First-principles data

Crystal, Theory, Remark, Result
Zn in place of one Si atom 0.4 Å below the Si-terminated NbSi2(10-12) surface, BEEF-vdW on rescaled rev-vdW-DF2 geometries, the same calculation in rev-vdW-DF2 missed its lab check on pure metals, substitution energy of Zn for Si relative to bulk Zn and bulk Si 0.62 eV; E_segr from a like site at 4.1 Å depth to this site (negative if exothermic) -0.58 eV
one tungsten atom incorporated on the iridium sublattice of IrAl at 0.3 Å below the Al/Ir-terminated (110) face, BEEF-vdW on rescaled rev-vdW-DF2 geometries, the same calculation in rev-vdW-DF2 missed its lab check on pure metals, substitution energy of W for Ir relative to bulk W and bulk Ir 2.61 eV; E_segr from a like site at 4.4 Å depth to this site (negative if exothermic) -0.35 eV